## zinc-blende GaAs [F-43m], vacancy of As next to a vacancy of Ga, charge -1, spin 1/2, about Cs symmetry, nucleus: As with 4 Ga at 2.44 to 2.49 Å, 2.47 Å from the atom with the most spin, mean of 2 alike
DD-PBE0 on HSE06 geometries results
remark: this charge is never the stable one; the sign means little, as η is near 1
CQ(⁷⁵As): 33.6 MHz